Computed values

* HfGe2SiO8 [Pmmm], +1% uniaxial strain along [001]: SevenNet-0 (machine-learned potential) energy relative to the unstrained cell 1.289 meV/atom, uniaxial stress, positive in tension 4.053 GPa